Task: estimate the RPBE result for a single Co adatom on W-substituted Cu(111) (W in 1/4 of the top layer) (remark: not checked against measurements; the adatom is metastable, as it's lower once it enters or rearranges the surface; it may sink or react before it hops; functionals disagree on its spin; the added element's arrangement is assumed).
Answer: Ea for hopping along the fast-diffusion direction 0.290 eV and exchange diffusion barrier with a surface atom 0.673 eV